DD-RSH-CAM predicts that cerium replacing zirconium in zircon-type ZrSiO$_{4}$ (remark: this charge state isn't settled) has a d$_{min}$(Ce–O), q = +2 of 2.13 Å, a displacement of Ce from the lattice site in charge state +2 of 0.24 Å, a d$_{min}$(Ce–O), q = +1 of 2.19 Å, a displacement of Ce from the lattice site in charge state +1 of 0.09 Å, a d$_{min}$(Ce–O), q = 0 of 2.23 Å and a displacement of Ce from the lattice site in charge state 0 of 0.00 Å. DFT (r2SCAN) gives Ce on Be's site in wurtzite BeO (P63mc) a d$_{min}$(Ce–O), q = -1 of 2.16 Å, a displacement of Ce from the lattice site in charge state -1 of 0.23 Å, a d$_{min}$(Ce–O), q = -2 of 2.16 Å, a displacement of Ce from the lattice site in charge state -2 of 0.26 Å, a d$_{min}$(Ce–O), q = -3 of 2.17 Å and a displacement of Ce from the lattice site in charge state -3 of 0.33 Å.